{"formula": "CsCo2Se2", "sg": "I4/mmm", "case": "Br substituting for Se, 1 in 10", "xc": "BEEF-vdW", "remark": "doubtful: it includes the strain energy of another functional's geometry", "substitution energy E_sub [eV]": 0.75}
{"formula": "Cr2Hf2C3", "sg": "P-1", "case": "Mo substituting for Cr, 1 in 10", "xc": "DFT (r2SCAN)", "remark": "doubtful: it includes the strain energy of another functional's geometry", "substitution energy E_sub [eV]": -0.14}
{"formula": "Ge1 O6 Sr2 Zr1", "sg": "Fm-3m, #225", "case": "Sn_Ge, 1 out of 4", "xc": "DFT (r2SCAN)", "remark": "doubtful", "substitution energy E_sub [eV]": 0.78}
{"formula": "GaAl7P7As", "sg": "Cm", "case": "Ge substituting for Al (site 1 of 7), 1 in 14", "xc": "DFT-PBEsol", "substitution energy E_sub [eV]": 1.68}
{"formula": "Co3 Ir1 Mo1 Ni3", "sg": "P-4m2, #115", "case": "Fe_Ni (next to 4 Co, 4 Ir and 4 Ni), 1 out of 12", "xc": "DFT (r2SCAN)", "remark": "doubtful: it includes the strain energy of another functional's geometry", "substitution energy E_sub [eV]": -0.30}
{"formula": "Co1 Mn2 O6 Ti1", "sg": "R3, #146", "case": "Cd_Mn (site 1 of 2), 1 out of 8", "xc": "DFT-PBEsol", "substitution energy E_sub [eV]": 2.08}
{"formula": "Al5 W1", "sg": "P6322, #182", "case": "Ge_Al (site 1 of 3), 1 out of 40", "xc": "SG4", "remark": "doubtful: it includes the strain energy of another functional's geometry", "substitution energy E_sub [eV]": 0.57}
{"formula": "Ir1 Nb2 Pd1 Si2", "sg": "Pmc21, #26", "case": "Zn_Si (site 1 of 2), 1 out of 8", "xc": "DFT-PBEsol", "substitution energy E_sub [eV]": 1.73}
{"formula": "Ga3Al4BN8", "sg": "Cm", "case": "Sn substituting for Ga (site 2 of 2), 1 in 12", "xc": "DFT (r2SCAN)", "substitution energy E_sub [eV]": 3.87}
{"formula": "Au2 Ba1 Sn1", "sg": "R-3m, #166", "case": "Cd_Au, 1 out of 16", "xc": "DFT-PBEsol", "substitution energy E_sub [eV]": 0.41}
{"formula": "Sr2CdAsSb", "sg": "Cmc21", "case": "Si substituting for Sb, 1 in 6", "xc": "hybrid DFT (HSE06)", "remark": "doubtful", "substitution energy E_sub [eV]": 2.41}
{"formula": "orthorhombic magnesium silicon nitride", "sg": "Pna21, #33", "case": "Cl_N (site 2 of 2), 1 out of 16", "xc": "SevenNet-l3i5 (machine-learned potential)", "substitution energy E_sub [eV]": 4.95}
{"formula": "C1 O1 Ti2", "sg": "I41/amd, #141", "case": "N_C, 1 out of 8", "xc": "OFR2", "remark": "doubtful: it includes the strain energy of another functional's geometry", "substitution energy E_sub [eV]": -1.49}
{"formula": "Ge3 Se2 Te1", "sg": "P21/m, #11", "case": "As_Te, 1 out of 8", "xc": "DFT-PBEsol", "remark": "doubtful", "substitution energy E_sub [eV]": 0.34}
{"formula": "rhombohedral Ba2BiTaO6", "case": "Re_Ta, 1 out of 4", "xc": "MACE-MPA-0 (machine-learned potential)", "substitution energy E_sub [eV]": 5.48}
{"formula": "Hf1 Pd1 Si1", "sg": "Pnma, #62", "case": "In_Si, 1 out of 8", "xc": "GAM", "substitution energy E_sub [eV]": 3.25}